{"compound": "HgTe(110)", "space_group": "#216", "system": "6.9 Å thin film", "measured": "bulk HgTe (F-43m): band gap = 0.0 eV (300 K)", "method": "PBE", "theoretical smallest direct gap [eV]": 0.762}
{"compound": "Al₂AsGa₃P₄(100)", "space_group": "#44", "system": "5.9 Å thin film", "method": "HSE06@PBE", "theoretical smallest direct gap [eV]": 1.398}
{"compound": "CdISb₃Zn(010)", "space_group": "#9", "system": "5.0 Å thin film", "method": "LDA", "theoretical smallest direct gap [eV]": 0.925}
{"compound": "Hf2ZrS6", "space_group": "R-3", "system": "sheet, 1 layer", "method": "r²SCAN+rVV10", "theoretical smallest direct gap [eV]": 2.056}